Calculated properties

Formula, Symmetry, Theory, Remark, ΔHf [eV per atom]
C6F6, P21/c, PET-MAD-S 1.6+D3(BJ) (machine-learned potential), doubtful: it relaxed to a cell whose proportions differ from the given one's by over 8%, -0.96